Calculated properties

Crystal  System  Functional  Remark  Result
wurtzite Al0.67Sc0.33N alloyed with La at 16.7% of the cation sites  (0001) growth plane, -3% biaxial strain, disorder represented by a single quasi-random Al24Sc16La8N48 supercell  DFT-LDA  not checked against measurements  cell length a 3.290 angstrom; unit-cell dimension along the c axis 5.279 angstrom
AsH3 adsorbed on bare rutile SnO2(110)  coverage 0.78 per nm², intact  r2SCAN+rVV10  not checked against measurements; depends on the slab's thickness; at best metastable, as a reacted form is lower in r2SCAN+rVV10  energy of adsorption, negative when adsorption is favorable -1.13 eV